Computed values

Task: estimate the r²SCAN + SOC result for ZnNi2Fe (P4/mmm).
Answer: magneto-crystalline anisotropy energy density K_MCA -0.26 MJ/m³ and magnetocrystalline energy -0.025 meV per magnetic atom

Q: What does r²SCAN + SOC give for Ti2Sb (P4/nmm)?
A: The magneto-crystalline anisotropy energy density K_MCA is 0.22 MJ/m³ and the magnetocrystalline energy is 0.078 meV per magnetic atom.

Task: estimate the r²SCAN + SOC result for Co5RhPt6 (Immm).
Answer: magneto-crystalline anisotropy energy density K_MCA 7.19 MJ/m³, magnetocrystalline energy 1.5 meV per magnetic atom, anisotropy field 19 T, magnetic hardness parameter 3.11 and theoretical maximum energy product 186 kJ/m³

Task: estimate the r²SCAN + SOC result for CoFeHfB2 (I-4m2).
Answer: magneto-crystalline anisotropy energy density K_MCA -1.61 MJ/m³ and magnetocrystalline energy -0.26 meV per magnetic atom

Q: What does r²SCAN + SOC give for NiCrP (Pnma)?
A: The magneto-crystalline anisotropy energy density K_MCA is 0.028 MJ/m³, the magnetocrystalline energy is 0.0063 meV per magnetic atom, the anisotropy field is 0.072 T, the magnetic hardness parameter is 0.19 and the theoretical maximum energy product is 53 kJ/m³.

Task: estimate the r²SCAN + SOC result for PdCoNb (Cmcm).
Answer: magneto-crystalline anisotropy energy density K_MCA 0.14 MJ/m³ and magnetocrystalline energy 0.037 meV per magnetic atom

Q: What does r²SCAN + SOC give for NiPt2 (Cmcm)?
A: The magneto-crystalline anisotropy energy density K_MCA is 2.76 MJ/m³, the magnetocrystalline energy is 0.72 meV per magnetic atom, the anisotropy field is 16 T, the magnetic hardness parameter is 4.34 and the theoretical maximum energy product is 37 kJ/m³.

Task: estimate the r²SCAN + SOC result for NiFeLaSi2 (I-4m2).
Answer: magneto-crystalline anisotropy energy density K_MCA 0.40 MJ/m³ and magnetocrystalline energy 0.21 meV per magnetic atom

Task: estimate the r²SCAN + SOC result for ZnMn4SiC2 (P-6m2).
Answer: magneto-crystalline anisotropy energy density K_MCA 0.12 MJ/m³ and magnetocrystalline energy 0.017 meV per magnetic atom

Task: estimate the r²SCAN + SOC result for CoMn3Nb2 (P6_3/mmc).
Answer: magneto-crystalline anisotropy energy density K_MCA 1.66 MJ/m³ and magnetocrystalline energy 0.22 meV per magnetic atom

Q: What does r²SCAN + SOC give for CoNi4Pt3 (C2/m)?
A: The magneto-crystalline anisotropy energy density K_MCA is 2.60 MJ/m³, the magnetocrystalline energy is 0.33 meV per magnetic atom, the anisotropy field is 9.4 T, the magnetic hardness parameter is 2.60 and the theoretical maximum energy product is 96 kJ/m³.

Q: What does r²SCAN + SOC give for Al4Co4Y3 (I-43m)?
A: The magneto-crystalline anisotropy energy density K_MCA is 0.064 MJ/m³ and the magnetocrystalline energy is 0.019 meV per magnetic atom.

Task: estimate the r²SCAN + SOC result for V12MnAl3 (Pmmm).
Answer: magneto-crystalline anisotropy energy density K_MCA 0.014 MJ/m³, magnetocrystalline energy 0.019 meV per magnetic atom, anisotropy field 0.18 T, magnetic hardness parameter 0.66 and theoretical maximum energy product 8 kJ/m³

Q: What does r²SCAN + SOC give for AuMn7N2 (P4/mmm)?
A: The magneto-crystalline anisotropy energy density K_MCA is -0.080 MJ/m³ and the magnetocrystalline energy is -0.0091 meV per magnetic atom.

Task: estimate the r²SCAN + SOC result for Rh9FeNb2 (P4/mmm).
Answer: magneto-crystalline anisotropy energy density K_MCA -0.13 MJ/m³ and magnetocrystalline energy -0.14 meV per magnetic atom

Q: What does r²SCAN + SOC give for C18H12MnN2O4 (P-1)?
A: The magneto-crystalline anisotropy energy density K_MCA is 0.010 MJ/m³ and the magnetocrystalline energy is 0.026 meV per magnetic atom.

Q: What does r²SCAN + SOC give for Sn2Co2Th (P4/nmm)?
A: The magneto-crystalline anisotropy energy density K_MCA is 0.44 MJ/m³ and the magnetocrystalline energy is 0.14 meV per magnetic atom.

Q: What does r²SCAN + SOC give for Ga3VTi2 (Immm)?
A: The magneto-crystalline anisotropy energy density K_MCA is 0.0082 MJ/m³ and the magnetocrystalline energy is 0.0048 meV per magnetic atom.

Q: What does r²SCAN + SOC give for Mn4V5Ti (P4/mmm)?
A: The magneto-crystalline anisotropy energy density K_MCA is -0.19 MJ/m³ and the magnetocrystalline energy is -0.018 meV per magnetic atom.

Task: estimate the r²SCAN + SOC result for Pd2CoSc3 (P4/mmm).
Answer: magneto-crystalline anisotropy energy density K_MCA 0.028 MJ/m³ and magnetocrystalline energy 0.018 meV per magnetic atom

Task: estimate the r²SCAN + SOC result for Al2Ir2NiFeV2 (P-4m2).
Answer: magneto-crystalline anisotropy energy density K_MCA 0.68 MJ/m³, magnetocrystalline energy 0.11 meV per magnetic atom, anisotropy field 8.2 T, magnetic hardness parameter 4.42 and theoretical maximum energy product 9 kJ/m³

Q: What does r²SCAN + SOC give for Rh4NiMn5 (P4/mmm)?
A: The magneto-crystalline anisotropy energy density K_MCA is 0.18 MJ/m³, the magnetocrystalline energy is 0.026 meV per magnetic atom, the anisotropy field is 0.25 T, the magnetic hardness parameter is 0.26 and the theoretical maximum energy product is 318 kJ/m³.

Task: estimate the r²SCAN + SOC result for RhCoAs (Pnma).
Answer: magneto-crystalline anisotropy energy density K_MCA 0.068 MJ/m³ and magnetocrystalline energy 0.017 meV per magnetic atom

Q: What does r²SCAN + SOC give for Pt6RhSb (P4/mmm)?
A: The magneto-crystalline anisotropy energy density K_MCA is -4.36 MJ/m³ and the magnetocrystalline energy is -3.4 meV per magnetic atom.